Computed values

According to DFT-r2SCAN, TiPdZn (I4mm, tetragonal) has a 3d orbital population per Ti atom (occupied states) of 3.0, a barycentre of the filled part of the Ti 3d band referenced to the Fermi energy of -2.02 eV, a 4d orbital population per Pd atom (occupied states) of 9.3, a barycentre of the filled part of the Pd 4d band referenced to the Fermi energy of -3.90 eV, a 3d orbital population per Zn atom (occupied states) of 9.9 and a barycentre of the filled part of the Zn 3d band referenced to the Fermi energy of -7.74 eV. According to r2SCAN+rVV10, Sr2CdBiSb (Cmc21) has a 5s orbital population per Sb atom (occupied states) of 1.8, a barycentre of the filled part of the Sb 5s band referenced to the valence band edge Ev of -8.90 eV, a 5p orbital population per Sb atom (occupied states) of 4.8 and a barycentre of the filled part of the Sb 5p band referenced to the valence band edge Ev of -1.85 eV. According to DFT-r2SCAN, SrMgSn (Pnma, orthorhombic) has a 5s orbital population per Sn atom (occupied states) of 1.7, a barycentre of the filled part of the Sn 5s band referenced to the Fermi energy of -7.51 eV, a 5p orbital population per Sn atom (occupied states) of 4.5 and a barycentre of the filled part of the Sn 5p band referenced to the Fermi energy of -2.03 eV. According to r2SCAN+rVV10, Ba2Mg2Sb2O (P63/mmc) has a 2p orbital population per O atom (occupied states) of 5.4 and a barycentre of the filled part of the O 2p band referenced to the valence band edge Ev of -3.15 eV. According to r2SCAN+rVV10, AgTe2S4 (C2/m, monoclinic) has a 4d orbital population per Ag atom (occupied states) of 9.8, a barycentre of the filled part of the Ag 4d band referenced to the Fermi energy of -3.87 eV, a 5s orbital population per Te atom (occupied states) of 2.0, a barycentre of the filled part of the Te 5s band referenced to the Fermi energy of -11.40 eV, a 5p orbital population per Te atom (occupied states) of 3.1 and a 3p orbital population per S atom (occupied states) of 4.6. At the r2SCAN+rVV10 level, Y4GaTe3 (P2/c, monoclinic) shows a 5s orbital population per Te atom (occupied states) of 1.6, a barycentre of the filled part of the Te 5s band referenced to the Fermi energy of -12.53 eV, a 5p orbital population per Te atom (occupied states) of 4.5 and a barycentre of the filled part of the Te 5p band referenced to the Fermi energy of -4.17 eV. At the r2SCAN+rVV10 level, NaCaAs (F-43m, cubic) shows a 4s orbital population per As atom (occupied states) of 1.8, a barycentre of the filled part of the As 4s band referenced to the valence band edge Ev of -8.67 eV, a 4p orbital population per As atom (occupied states) of 4.9 and a barycentre of the filled part of the As 4p band referenced to the valence band edge Ev of -0.52 eV. At the DFT-r2SCAN level, Nb4SiC2As (P-6m2) shows a 4s orbital population per As atom (occupied states) of 1.5, a barycentre of the filled part of the As 4s band referenced to the Fermi energy of -11.99 eV, a 4p orbital population per As atom (occupied states) of 3.6 and a barycentre of the filled part of the As 4p band referenced to the Fermi energy of -4.11 eV. At the DFT-r2SCAN level, TaCo3Zn2 (Cmmm, orthorhombic) shows a 5d orbital population per Ta atom (occupied states) of 4.3, a barycentre of the filled part of the Ta 5d band referenced to the Fermi energy of -3.10 eV, a 3d orbital population per Co atom (occupied states) of 8.0, a barycentre of the filled part of the Co 3d band referenced to the Fermi energy of -2.17 eV, a 3d orbital population per Zn atom (occupied states) of 9.9 and a barycentre of the filled part of the Zn 3d band referenced to the Fermi energy of -7.35 eV. According to DFT-r2SCAN, AgCoSe2 (R-3m, rhombohedral) has a 4d orbital population per Ag atom (occupied states) of 9.8, a barycentre of the filled part of the Ag 4d band referenced to the valence band edge Ev of -4.44 eV, a 3d orbital population per Co atom (occupied states) of 7.7, a barycentre of the filled part of the Co 3d band referenced to the valence band edge Ev of -1.98 eV, a 4p orbital population per Se atom (occupied states) of 4.5 and a barycentre of the filled part of the Se 4p band referenced to the valence band edge Ev of -3.84 eV. According to DFT-r2SCAN, BaAu6Al4 (P1, triclinic) has a 5p orbital population per Ba atom (occupied states) of 6.0, a barycentre of the filled part of the Ba 5p band referenced to the Fermi energy of -13.74 eV, a 5d orbital population per Au atom (occupied states) of 9.7, a barycentre of the filled part of the Au 5d band referenced to the Fermi energy of -5.14 eV, a 3p orbital population per Al atom (occupied states) of 2.4 and a barycentre of the filled part of the Al 3p band referenced to the Fermi energy of -3.72 eV. According to DFT-r2SCAN, CuMg3O4 (Pm-3m, cubic) has a 3d orbital population per Cu atom (occupied states) of 9.3, a barycentre of the filled part of the Cu 3d band referenced to the Fermi energy of -2.62 eV, a 2p orbital population per O atom (occupied states) of 5.4 and a barycentre of the filled part of the O 2p band referenced to the Fermi energy of -4.23 eV.